Calculated properties

Crystal & System & Functional & Remark & Activation enthalpy ΔH‡ at 298 K for the singlet pathway from isolated reactants [kJ mol⁻¹] \\
\hline
gas-phase reaction HfCl4 + SiF(OH)(OSiH3)2 → Hf(OSiF(OSiH3)2)Cl3 + HCl & second reactant: a molecular model of a silanol beside a fluoride; surface modeled: silica & PBE0-D3(BJ)//ωB97X-D3(BJ) & not checked against measurements; the saddle lies below the separated products; another of the model's groups binds in the highest saddle, which may lie too low & -14.0 \\